First-principles data

CdHgPI in Pmm2, neutral I monovacancy (V_I), 32-atom simulation cell / r2SCAN+rVV10 / calculated widest gap near the Fermi level 1.238 eV / calculated gap between filled and empty levels 0.000 eV
Ge₃C in P3m1, neutral Ge monovacancy (V_Ge) (next to 3 C), 36-atom simulation cell / TPSS / density of states within about 0.4 eV of the Fermi level 0.194 states/eV per atom
W₄SSe₇ in Cm, two-dimensional crystal, 1-layer / r2SCAN+D3(BJ) / mean electron effective mass 0.34 electron masses
bcc K, (001) facet, film thickness 13.0 Å / PET-MAD-S 1.6 (machine-learned potential) / surface energy 0.1 J/m² [observed: K (bcc, Im-3m): mean surface energy 0.149 J/m²]
Pd in Fm-3m, Fe substituting for Pd, 1 in 27 / PBEsol / lattice constant a 3.865 Å / mean distance from the doped site to its 12 nearest neighbours 2.697 Å / change in volume per atom -0.989 %
In2GaAlP4 in R3m / r2SCAN / lattice constant a 4.017 Å / lattice constant c 39.47 Å
SrBiS2F in P4/nmm / vdW-DF (remark: doubtful: it includes the strain energy of another functional's geometry) / formation energy -2.0 eV per atom
MnBi₂Se₂Te₂ in P1, As incorporated on the Se sublattice (As_Se) (next to 3 Bi), 1 out of 8 / r2SCAN+rVV10 (remark: doubtful: it includes the strain energy of another functional's geometry) / substitution energy 1.3 eV
GeSi₅N₈ in I4̄, O incorporated on the N sublattice (O_N) (next to 1 Ge and 2 Si), 1 out of 16 / PBEsol / lattice constant a 6.513 Å / lattice constant c 6.626 Å / mean distance from the doped site to its 3 nearest neighbours 1.884 Å / change in volume per atom 1.606 %
Nb₂WCN₂ in Amm2, neutral W monovacancy (V_W), relative to the pure elements, supercell of 30 atoms / MACE-MPA-0 (machine-learned potential) / formation energy 0.3 eV
δ-TiN / LDA / density of states within about 0.2 eV of the Fermi level 0.403 states/eV per atom / mean Fermi velocity 7.313 10⁵ m/s
SiO₂ in P1, Ga incorporated on the Si sublattice (Ga_Si) (site 2 of 4), 1 out of 8 / PBE / net spin moment of the cell 1 μB / largest spin moment on one atom 0.222 μB
In₂AlNP₂ in P3m1, (112̄0) facet, film thickness 7.7 Å / r2SCAN / electron affinity 4.3 eV
TaNbN2 in P-6m2, neutral O interstitial, 36-atom cell, from the pure elements / LDA / formation energy 0.0 eV
double perovskite Sr₂CuWO₆ / TPSS / calculated band gap 0.0 eV
TaTiRu₂ in P4/mmm, (110) facet, film thickness 4.3 Å / PET-OMat-S (machine-learned potential) / surface energy 2.2 J/m²